At the a learned potential, harmonic, on a structure that the potential relaxed and DFT didn't level, CaBeAl2Si (I4mm, tetragonal) shows a lowest Γ-point optical phonon frequency from a machine-learned potential (negative if imaginary) of 147 cm^-1, an ω_max(Γ) (MLIP, no LO-TO splitting) of 566 cm^-1, a minimum phonon frequency over cell-doubling q-points with a machine-learned interatomic potential (negative values denote imaginary frequencies) of 119 cm^-1, a largest imaginary phonon frequency from a machine-learning potential (given as negative, 0 if none) of 0 cm^-1, a phonon ω_max (MLIP) of 566 cm^-1 and an average phonon frequency from a machine-learning interatomic potential of 277 cm^-1.
According to r2SCAN meta-GGA, BeNiF6 (R-3, rhombohedral) has an E_form of -2.23 eV per atom.
At the r2SCAN meta-GGA level, spinel CdAl2Se4 shows a density of 4.99 g/cm3, an energy above the lowest-energy combination of other phases of 58 meV atom⁻¹ and a cohesive energy of 3.54 eV per atom. In the lab, it shows a density of 5.13 g/cm³ (spinel, metastable high-pressure phase, X-ray density).
At the a learned potential, on a structure that the potential relaxed and DFT didn't level, Mg3SnN (Pnma, orthorhombic) shows a volume of the MLFF-optimized structure without DFT optimization of 17.53 Å3/atom, a MLIP formation energy (MLIP-relaxed structure, no DFT relaxation) of -0.528 eV per atom and a MLIP energy above competing phases (MLIP-relaxed structure, no DFT relaxation) of 48 meV atom⁻¹.
According to r2SCAN meta-GGA, Hg2SnF4 (I4/mmm) has an E_form of -1.83 eV per atom.
According to r2SCAN, of the electrons alone, at long wavelengths, RbB2F7 (C2, monoclinic) has a n_max − n_min of 0.007 and an index of refraction (n) of 1.354.
According to DFT (PBEsol), Ba3Ga3NbSi2O14 (P321, trigonal) has a maximum longitudinal piezoelectric stress coefficient of 0.48 C m⁻², a maximum longitudinal piezoelectric strain coefficient of 6.1 pC/N, a maximum longitudinal piezoelectric voltage coefficient of 50.4 mV m/N, a largest shear component of the piezoelectric tensor dij of 12.2 pC/N, a hydrostatic charge constant (dh) of 0.0 pC/N and a highest piezoelectric coupling k² for thickness-longitudinal vibration of 1.4 %.
At the r2SCAN's bands with HSE06's correction to the gap (without spin-orbit coupling) level, CaBePH (P3m1, trigonal) (temperature: 300, carriers: holes, doping: 19) shows a calculated band gap of the band structure used of 1.81 eV.